When the (10-10) surface plane of alpha-hafnium (11.0 Å film) is calculated with PBEsol, the mean distance to the nearest neighbour is 3.063 Å, the distance between the film's outermost nuclei is 8.937 Å and the shortest distance between two atoms is 3.056 Å. When the (010) surface of In3P2Sb (Imm2) (19.3 Å film) is calculated with r2SCAN, the mean distance to the nearest neighbour is 2.594 Å, the distance between the film's outermost nuclei is 17.77 Å and the shortest distance between two atoms is 2.541 Å. When the (11-20) surface of Ge2SiC (P3m1) (9.0 Å film) is calculated with PBE, the mean distance to the nearest neighbour is 2.093 Å, the distance between the film's outermost nuclei is 8.391 Å and the shortest distance between two atoms is 1.908 Å. When the (010) surface plane of Sc5InN6 (C2/m) (14.5 Å film) is calculated with PBE, the mean distance to the nearest neighbour is 2.168 Å, the distance between the film's outermost nuclei is 12.81 Å and the shortest distance between two atoms is 2.121 Å. When the (010) surface of AgInSn (Amm2) (5.2 Å film) is calculated with PBEsol, the mean distance to the nearest neighbour is 2.915 Å, the distance between the film's outermost nuclei is 3.357 Å and the shortest distance between two atoms is 2.875 Å. We ran PBE on the (100) surface plane of In2AsSb (Pmn2_1) (9.1 Å film) and found that its mean distance to the nearest neighbour is 2.716 Å, its distance between the film's outermost nuclei is 7.630 Å and its shortest distance between two atoms is 2.659 Å. We ran PBEsol on the (110) surface of NiCuZn2 (Pmmm) (10.4 Å film) and found that its mean distance to the nearest neighbour is 2.489 Å, its distance between the film's outermost nuclei is 8.559 Å and its shortest distance between two atoms is 2.429 Å. We ran r2SCAN on the (10-10) surface plane of potassium hexafluorotitanate (K2TiF6) (P-3m1) (9.9 Å film) and found that its mean distance to the nearest neighbour is 2.058 Å, its distance between the film's outermost nuclei is 8.045 Å and its shortest distance between two atoms is 1.850 Å. When an isolated sheet of HfSSe (C2/m) (1 layer) is calculated with PBE+D3(BJ), the mean distance to the nearest neighbour is 2.583 Å, the height between the outermost atoms is 3.249 Å, the lattice constant a is 3.670 Å and the lattice constant b is 6.343 Å. We ran LDA on an isolated sheet of Sn8TeS3Se4 and found that its mean distance to the nearest neighbour is 2.653 Å, its height between the outermost atoms is 3.113 Å, its lattice constant a is 8.341 Å, its mean distance from S to its nearest neighbour is 2.545 Å and its mean distance from Te to its nearest neighbour is 2.893 Å. When the (110) surface plane of niobium carbide (NbC) (F-43m) (8.5 Å film) is calculated with PBEsol, the mean distance to the nearest neighbour is 2.031 Å, the distance between the film's outermost nuclei is 6.833 Å and the shortest distance between two atoms is 2.007 Å. When the (11-20) surface plane of AuPdSn2 (P-3m1) (6.3 Å film) is calculated with PBE, the mean distance to the nearest neighbour is 2.729 Å, the distance between the film's outermost nuclei is 4.113 Å and the shortest distance between two atoms is 2.669 Å.